Computed values

aqueous SiF<sub>3</sub>-OSi(OH)<sub>3</sub> + HCl reaction (Si–O cleavage, SiO<sub>2</sub> cluster model), 3 further explicit waters, etchant at 1 mol/L, its parts already together, associative path by LC-ωPBE-D3(BJ)/SMD//B3LYP-D4 (remark: this method missed its lab check) => Gibbs energy of the reactant complex relative to the separated reactants (25 °C) 17.4 kJ/mol, Gibbs energy of the first transition state relative to the separated reactants (Si-Cl forms and Si-O forms, 25 °C) 74.0 kJ/mol, Gibbs energy of the first intermediate relative to the separated reactants (adduct, 25 °C) 47.7 kJ/mol, Gibbs energy of the second intermediate relative to the separated reactants (adduct, 25 °C) 45.3 kJ/mol, Gibbs energy of the third transition state relative to the separated reactants (Si-O breaks, 25 °C) 67.8 kJ/mol, Gibbs energy of the product complex relative to the separated reactants (25 °C) 54.3 kJ/mol
aqueous cleavage of the Si-N bond of SiCl(OH)2-NHSiH3 (a cluster model of nitride with leftover Cl) by water, 3 further explicit waters, in pure water, associative path by r2SCAN-D4/SMD//B3LYP-D4 (remark: this method missed its lab check) => Gibbs energy of the reactant complex relative to the separated reactants (25 °C) 2.7 kJ/mol, Gibbs energy of the first transition state relative to the separated reactants (Si-O forms, 25 °C) 40.6 kJ/mol, Gibbs energy of the first intermediate relative to the separated reactants (adduct, 25 °C) 19.5 kJ/mol, Gibbs energy of the second intermediate relative to the separated reactants (adduct, 25 °C) 47.2 kJ/mol, Gibbs energy of the third intermediate relative to the separated reactants (adduct, 25 °C) -11.3 kJ/mol, Gibbs energy of the fourth transition state relative to the separated reactants (Si-N breaks, 25 °C) 5.3 kJ/mol
HF<sub>2</sub>⁻-induced rupture of the Si–O linkage of Si(OH)<sub>2</sub>F-OH in aqueous medium, 3 further explicit waters, etchant at 1 mol/L, associative path by ωB97M-V/SMD//B3LYP-D4 (remark: this method missed its lab check) => Gibbs energy of the reactant complex relative to the separated reactants (25 °C) 3.7 kJ/mol, Gibbs energy of the first transition state relative to the separated reactants (Si-F forms and H transfer, 25 °C) 29.3 kJ/mol, Gibbs energy of the first intermediate relative to the separated reactants (adduct, 25 °C) 3.4 kJ/mol, Gibbs energy of the second transition state relative to the separated reactants (2 H transfers, 25 °C) 25.9 kJ/mol, Gibbs energy of the second intermediate relative to the separated reactants (adduct, 25 °C) 18.4 kJ/mol, Gibbs energy of the third transition state relative to the separated reactants (Si-O breaks, 25 °C) 24.4 kJ/mol
water attack on cluster-modeled ZrO<sub>2</sub> (Zr(OH)<sub>3</sub>-OZr(OH)<sub>3</sub>) with Zr-O bond rupture in aqueous solution, 3 further explicit waters, in pure water, hydrolysis by r2SCAN-D4/SMD//B3LYP-D4 (remark: this method missed its lab check; includes the metal's uptake of water; the metal may hold too few waters; forms with a further bridge, which can be much lower, were left out) => Gibbs energy of the reactant complex relative to the separated reactants (25 °C) -60.9 kJ/mol, Gibbs energy of the transition state relative to the separated reactants (Zr-O breaks, 25 °C) -16.0 kJ/mol, Gibbs energy of the product complex relative to the separated reactants (25 °C) -17.8 kJ/mol
aqueous cleavage of the Si-Si bond of SiF-Si at a corner of a ten-atom cage cut from silicon and capped with H, as on a (111) face (a cluster model of silicon) by water, 3 further explicit waters, in pure water, associative path by ωB97M-V/SMD//B3LYP-D4 (remark: this method missed its lab check) => Gibbs energy of the reactant complex relative to the separated reactants (25 °C) 23.0 kJ/mol, Gibbs energy of the first transition state relative to the separated reactants (Si-O forms, 25 °C) 78.9 kJ/mol, Gibbs energy of the intermediate relative to the separated reactants (adduct, 25 °C) 68.9 kJ/mol, Gibbs energy of the second transition state relative to the separated reactants (Si-Si breaks and 2 H transfers, 25 °C) 101.6 kJ/mol, Gibbs energy of the product complex relative to the separated reactants (25 °C) -58.7 kJ/mol
SiH(NH<sub>2</sub>)<sub>2</sub>–NHSiH<sub>3</sub> + HF/H<sub>3</sub>O⁺ reaction in water (Si–N cleavage, cluster model of H-rich nitride or polysilazane), 3 further explicit waters, etchant at 1 mol/L, its parts already together, associative path by LC-ωPBE-D3(BJ)/SMD//B3LYP-D4 (remark: this method missed its lab check) => Gibbs energy of the reactant complex relative to the separated reactants (25 °C) -27.4 kJ/mol, Gibbs energy of the first transition state relative to the separated reactants (Si-F forms and 4 H transfers, 25 °C) -19.4 kJ/mol, Gibbs energy of the first intermediate relative to the separated reactants (adduct, 25 °C) -106.7 kJ/mol, Gibbs energy of the second transition state relative to the separated reactants (Si-O forms, 25 °C) -86.8 kJ/mol, Gibbs energy of the second intermediate relative to the separated reactants (adduct, 25 °C) -105.7 kJ/mol, Gibbs energy of the third transition state relative to the separated reactants (3 H transfers, 25 °C) -87.3 kJ/mol
aqueous Ge(SiH<sub>3</sub>)(OH)<sub>2</sub>-SiH<sub>3</sub> + HCl reaction (Ge–Si cleavage, SiGe cluster model), 3 further explicit waters, etchant at 1 mol/L, its parts already together, direct path with no adduct by ωB97M-V/SMD//B3LYP-D4 (remark: this method missed its lab check) => Gibbs energy of the reactant complex relative to the separated reactants (25 °C) 6.1 kJ/mol, Gibbs energy of the first transition state relative to the separated reactants (Ge-Cl forms and Ge-Si breaks, 25 °C) 142.8 kJ/mol, Gibbs energy of the intermediate relative to the separated reactants (with the bond broken and a new group on the center, 25 °C) 140.8 kJ/mol, Gibbs energy of the product complex relative to the separated reactants (25 °C) -30.6 kJ/mol
aqueous cleavage of the Si-N bond of Si(NH2)3-NH2 (a cluster model of silicon nitride) by water (helped by acetic acid), 3 further explicit waters, etchant at 1 mol/L, associative path by ωB97M-V/SMD//B3LYP-D4 (remark: this method missed its lab check) => Gibbs energy of the reactant complex relative to the separated reactants (25 °C) -0.5 kJ/mol, Gibbs energy of the first transition state relative to the separated reactants (Si-O forms, 25 °C) 19.0 kJ/mol, Gibbs energy of the first intermediate relative to the separated reactants (adduct, 25 °C) -6.2 kJ/mol, Gibbs energy of the second intermediate relative to the separated reactants (adduct, 25 °C) -13.8 kJ/mol, Gibbs energy of the third intermediate relative to the separated reactants (adduct, 25 °C) -17.5 kJ/mol, Gibbs energy of the third transition state relative to the separated reactants (H transfer, 25 °C) -5.4 kJ/mol
aqueous-phase scission of the Si-O linkage by F⁻ in the Si(CH<sub>3</sub>)<sub>2</sub>F-OSiH<sub>3</sub> cluster representing a low-κ organosilicate dielectric, 3 further explicit waters, etchant at 1 mol/L, associative path by LC-ωPBE-D3(BJ)/SMD//B3LYP-D4 (remark: this method missed its lab check) => Gibbs energy of the reactant complex relative to the separated reactants (25 °C) 43.0 kJ/mol, Gibbs energy of the first transition state relative to the separated reactants (Si-F forms, 25 °C) 58.7 kJ/mol, Gibbs energy of the intermediate relative to the separated reactants (adduct, 25 °C) 46.3 kJ/mol, Gibbs energy of the second transition state relative to the separated reactants (Si-O breaks, 25 °C) 82.9 kJ/mol, Gibbs energy of the product complex relative to the separated reactants (25 °C) 58.2 kJ/mol
splitting of Si(OH)<sub>3</sub>-OH at its Si-O bond by NH<sub>3</sub> with water as the solvent, 3 further explicit waters, etchant at 1 mol/L, associative path by LC-ωPBE-D3(BJ)/SMD//B3LYP-D4 (remark: this method missed its lab check) => Gibbs energy of the reactant complex relative to the separated reactants (25 °C) 14.8 kJ/mol, Gibbs energy of the first transition state relative to the separated reactants (Si-N forms, 25 °C) 59.6 kJ/mol, Gibbs energy of the first intermediate relative to the separated reactants (adduct, 25 °C) 42.0 kJ/mol, Gibbs energy of the second intermediate relative to the separated reactants (adduct, 25 °C) 108.0 kJ/mol, Gibbs energy of the product complex relative to the separated reactants (25 °C) 44.6 kJ/mol
the aqueous cleavage of the Si-N bond of Si(OH)-NH at a corner of the cage Si4(NH)6, whose other corners bear H (a cluster model of silicon nitride) by water, 3 further explicit waters, in pure water, direct path with no adduct by PBE0-D3(BJ)/SMD//B3LYP-D4 (remark: this method missed its lab check) => Gibbs energy of the reactant complex relative to the separated reactants (25 °C) -3.1 kJ/mol, Gibbs energy of the transition state relative to the separated reactants (Si-O forms and Si-N breaks, 25 °C) 52.9 kJ/mol, Gibbs energy of the product complex relative to the separated reactants (25 °C) -92.6 kJ/mol
GeH(GeH<sub>3</sub>)<sub>2</sub>-H oxidation at the Ge-H bond (Ge cluster model, oxidant: HO<sub>2</sub>⁻, solvent: water), 3 further explicit waters, etchant at 1 mol/L, one-step oxidation by r2SCAN-D4/SMD//B3LYP-D4 (remark: this method missed its lab check) => Gibbs energy of the reactant complex relative to the separated reactants (25 °C) 19.6 kJ/mol, Gibbs energy of the transition state relative to the separated reactants (Ge-O forms, H-O forms, Ge-H breaks and O-O breaks, 25 °C) 73.7 kJ/mol, Gibbs energy of the product complex relative to the separated reactants (25 °C) -335.2 kJ/mol
aqueous oxidation of the Si-Si bond of Si(SiH3)(CH3)(OH)-SiH3 (a cluster model of silicon with carbon) by H2O2, 3 further explicit waters, etchant at 1 mol/L, multistep oxidation by ωB97M-V/SMD//B3LYP-D4 (remark: this method missed its lab check) => Gibbs energy of the reactant complex relative to the separated reactants (25 °C) 25.2 kJ/mol, Gibbs energy of the first transition state relative to the separated reactants (Si-O forms and 2 H transfers, 25 °C) 104.1 kJ/mol, Gibbs energy of the intermediate relative to the separated reactants (adduct, 25 °C) 99.0 kJ/mol, Gibbs energy of the second transition state relative to the separated reactants (Si-O forms, Si-Si breaks, O-O breaks and 2 H transfers, 25 °C) 119.2 kJ/mol, Gibbs energy of the product complex relative to the separated reactants (25 °C) -514.9 kJ/mol
the aqueous cleavage of the In-P bond of In(OH)2(H2O)-PH2 (a cluster model of InP) by water, no further explicit waters, etchant at 1 mol/L, hydrolysis by ωB97M-V/C-PCM//B3LYP-D4 (remark: this method missed its lab check; includes the metal's uptake of water; the metal may hold too few waters) => Gibbs energy of the reactant complex relative to the separated reactants (25 °C) -1.4 kJ/mol, Gibbs energy of the transition state relative to the separated reactants (In-O forms, In-P breaks and H transfer, 25 °C) 134.6 kJ/mol, Gibbs energy of the product complex relative to the separated reactants (25 °C) 50.1 kJ/mol
aqueous cleavage of the Si-O bond of Si(C2H5)(OH)2-OSiH3 (a cluster model of a low-k film or a silane's monolayer) by HF with H3O⁺, 3 further explicit waters, etchant at 1 mol/L, its parts already together, associative path by r2SCAN-D4/SMD//B3LYP-D4 (remark: this method missed its lab check) => Gibbs energy of the reactant complex relative to the separated reactants (25 °C) 12.7 kJ/mol, Gibbs energy of the first transition state relative to the separated reactants (Si-F forms and 3 H transfers, 25 °C) 60.6 kJ/mol, Gibbs energy of the first intermediate relative to the separated reactants (adduct, 25 °C) 30.9 kJ/mol, Gibbs energy of the second transition state relative to the separated reactants (H transfer, 25 °C) 53.0 kJ/mol, Gibbs energy of the second intermediate relative to the separated reactants (adduct, 25 °C) 46.4 kJ/mol, Gibbs energy of the third transition state relative to the separated reactants (Si-O breaks and H transfer, 25 °C) 51.5 kJ/mol
the aqueous cleavage of the Si-O bond of Si(CH3)3-OSi(OH)3 (a cluster model of a silylated oxide or low-k film) by HO2⁻ (keeping its O-O bond), 3 further explicit waters, etchant at 1 mol/L, associative path by ωB97M-V/SMD//B3LYP-D4 (remark: this method missed its lab check) => Gibbs energy of the reactant complex relative to the separated reactants (25 °C) -14.6 kJ/mol, Gibbs energy of the intermediate relative to the separated reactants (adduct, 25 °C) 47.6 kJ/mol, Gibbs energy of the second transition state relative to the separated reactants (Si-O breaks, 25 °C) 59.0 kJ/mol, Gibbs energy of the product complex relative to the separated reactants (25 °C) 5.4 kJ/mol